Computed values

orthorhombic AlInPSb (Pmm2, #25) was studied in revPBE (remark: doubtful: it includes the strain energy of another functional's geometry), where its mixing enthalpy with respect to P-4m2 In2PSb and P-4m2 Al2PSb equals 14.37 meV atom⁻¹.